- Ga5CuTe8 [No. 5]: r2SCAN+rVV10 theoretical minimum direct energy gap 0.39 eV, theoretical Eg (with SOC) 0.23 eV
- AlTiAu2 [No. 123]: r²SCAN minimum gold–aluminum bond distance d_min 2.72 angstrom, minimum gold–titanium bond distance d_min 2.86 angstrom
- dihafnium silicide [No. 140]: r²SCAN interband contribution to ε2 at 3 eV 17, interband contribution to ε2 at 5 eV 8.4
- Ga5Au2Ca [No. 71]: r²SCAN heat of formation -0.4 eV atom⁻¹
- CsSrF3 [Pm-3m]: HSE06 theoretical E_gap 8.4 eV
- Au2La5N2 [No. 46]: r2SCAN+rVV10 elastic tensor component C11 93.4 GPa, elastic tensor component C12 64.3 GPa, elastic tensor component C13 56.6 GPa, elastic tensor component C22 99.7 GPa, elastic tensor component C23 53.7 GPa, elastic tensor component C33 96.8 GPa
- C23H27N3O3S [No. 1]: HSE06 theoretical E_gap 2.1 eV
- MnMoVTi [No. 99]: r²SCAN titanium electric field gradient (Vzz) 0.25 ×10²¹ V/m², (Vxx − Vyy)/Vzz at the Ti site 0.00, magnitude of e²qQ/h at the Ti site 1.52 MHz, highest zero-field quadrupole resonance frequency of the Ti nuclei 0.326 MHz, vanadium electric field gradient (Vzz) 0.11 ×10²¹ V/m², (Vxx − Vyy)/Vzz at the V site 0.00